hexagonal diamond Si (P63/mmc), +1% uniaxial strain along [1-100], other dimensions held / PET-OMat-S (machine-learned potential) / lowest ω_opt(Γ) (< 0 if imaginary): 119.2 cm^-1
Ga2Te5 (I4/m) / rev-vdW-DF2 / formation energy per atom: -0.2 eV per atom
TaCu2Al (P4mm, #99) / PBEsol / volume per atom: 14 A^3/atom
Nb3W3Co6Ag (Cm), +4.5% shear strain between [010] and [001] / r2SCAN / density of states N(E) averaged over approximately EF ± 0.4 eV: 1.014 states/eV per atom / E_strain: 8.398 meV per atom / shearing stress: 4.402 GPa